DFT results

According to r2SCAN with spin–orbit coupling, triclinic C12H11Cl2N5O2 [P-1] has a r2SCAN gap with the coupling of 3.04 eV.

According to r2SCAN with spin–orbit coupling, Cs2LiInBr6 [R-3m] has a r2SCAN gap with the coupling of 2.73 eV.

At the r2SCAN with spin–orbit coupling level, triclinic In2ZnTeS3 [P1] shows a r2SCAN gap with the coupling of 1.52 eV.

According to r2SCAN with spin–orbit coupling, tetragonal InCo2Ta2Sb [I-42d] has a r2SCAN gap with the coupling of 0.94 eV.

At the r2SCAN with spin–orbit coupling level, Rb2LiInP2 [Ibam] shows a r2SCAN gap with the coupling of 1.69 eV.

According to r2SCAN with spin–orbit coupling, Cs2LiIn3F12 [R-3m] has a r2SCAN gap with the coupling of 5.24 eV.

At the r2SCAN with spin–orbit coupling level, tetragonal CaAgTlF6 [P4_2nm] shows a r2SCAN gap with the coupling of 1.19 eV.

At the r2SCAN with spin–orbit coupling level, monoclinic C10H16N4O5 [C2/c] shows a r2SCAN gap with the coupling of 3.95 eV.

According to r2SCAN with spin–orbit coupling, trigonal BiKTeO6 [P312] has a r2SCAN gap with the coupling of 2.12 eV.

According to r2SCAN with spin–orbit coupling, monoclinic CdC2O4 [P2_1/c] has a r2SCAN gap with the coupling of 3.82 eV.

According to r2SCAN with spin–orbit coupling, monoclinic Mo3InLiK2O12 [P2_1] has a r2SCAN gap with the coupling of 4.25 eV.

At the r2SCAN with spin–orbit coupling level, AgHg2InS4 [I-42m] shows a r2SCAN gap with the coupling of 0.24 eV.

According to r2SCAN with spin–orbit coupling, AuAlS2 [Cmme] has a r2SCAN gap with the coupling of 2.40 eV.

According to r2SCAN with spin–orbit coupling, Na4PoSe [P4/mmm] has a r2SCAN gap with the coupling of 1.37 eV.

At the r2SCAN with spin–orbit coupling level, monoclinic TaInCa2O6 [C2/m] shows a r2SCAN gap with the coupling of 4.34 eV.

At the r2SCAN with spin–orbit coupling level, GeF2 [P212121] shows a r2SCAN gap with the coupling of 4.43 eV.